{"compound": "Mg5Sn6", "space_group": "C2/m", "method": "DFT-r2SCAN", "formation energy per atom [eV atom⁻¹]": 0.0}
{"compound": "Ba(OH)Cl·4H2O", "space_group": "P-1", "method": "r²SCAN+rVV10", "formation energy per atom [eV atom⁻¹]": -1.4}
{"compound": "BaIn2Ge2", "space_group": "Pnma", "method": "DFT-r2SCAN", "formation energy per atom [eV atom⁻¹]": -0.4}
{"compound": "Y2CuSe", "space_group": "Cmcm", "method": "DFT-r2SCAN", "formation energy per atom [eV atom⁻¹]": -1.1}
{"compound": "Y2AuZn4Al3", "space_group": "P-4m2", "method": "DFT-r2SCAN", "formation energy per atom [eV atom⁻¹]": -0.5}
{"compound": "Cs2KAlBi2", "space_group": "Ibam", "method": "r²SCAN+rVV10", "formation energy per atom [eV atom⁻¹]": -0.5}
{"compound": "ScNiRuP2", "space_group": "I-4m2", "method": "DFT-r2SCAN", "formation energy per atom [eV atom⁻¹]": -0.9}
{"compound": "Pd5GaSi", "space_group": "P4/mmm", "method": "DFT-r2SCAN", "formation energy per atom [eV atom⁻¹]": -0.6}
{"compound": "Nb5ZnSn3", "space_group": "P63/mcm", "method": "DFT-r2SCAN", "formation energy per atom [eV atom⁻¹]": -0.2}
{"compound": "TlReBr6", "space_group": "C2/c", "method": "r²SCAN+rVV10", "formation energy per atom [eV atom⁻¹]": -0.5}
{"compound": "Sr2Pd6InP", "space_group": "Pmmn", "method": "DFT-r2SCAN", "formation energy per atom [eV atom⁻¹]": -0.7}
{"compound": "YbPtH4", "space_group": "Cmcm", "method": "DFT-r2SCAN", "formation energy per atom [eV atom⁻¹]": -0.5}
{"compound": "Sr2PbSi3O9", "space_group": "P-1", "method": "DFT-r2SCAN", "formation energy per atom [eV atom⁻¹]": -3.0}
{"compound": "PuOsB4", "space_group": "Cmmm", "method": "DFT-r2SCAN", "formation energy per atom [eV atom⁻¹]": -0.6}
{"compound": "La7Nb3W4O30", "space_group": "P-1", "method": "DFT-r2SCAN", "formation energy per atom [eV atom⁻¹]": -3.2}
{"compound": "SrCaAgAu", "space_group": "Amm2", "method": "DFT-r2SCAN", "formation energy per atom [eV atom⁻¹]": -0.6}
{"compound": "K2HgCdF6", "space_group": "P21/c", "method": "DFT-r2SCAN", "formation energy per atom [eV atom⁻¹]": -2.4}
{"compound": "CsCl-type MgPd", "space_group": "Pm-3m", "method": "DFT-r2SCAN", "formation energy per atom [eV atom⁻¹]": -0.7}
{"compound": "TlSnSbO6", "space_group": "P42nm", "method": "DFT-r2SCAN", "formation energy per atom [eV atom⁻¹]": -1.4}
{"compound": "NbCo4In", "space_group": "F-43m", "method": "DFT-r2SCAN", "formation energy per atom [eV atom⁻¹]": 0.0}
{"compound": "Sc2PdAgGa4", "space_group": "Amm2", "method": "DFT-r2SCAN", "formation energy per atom [eV atom⁻¹]": -0.6}
{"compound": "SrPoS3", "space_group": "Pna21", "method": "r²SCAN+rVV10", "formation energy per atom [eV atom⁻¹]": -1.0}
{"compound": "KSr3PtO6", "space_group": "R-3c", "method": "DFT-r2SCAN", "formation energy per atom [eV atom⁻¹]": -2.1}
{"compound": "Co3Ga16", "space_group": "Ccce", "method": "DFT-r2SCAN", "formation energy per atom [eV atom⁻¹]": -0.1}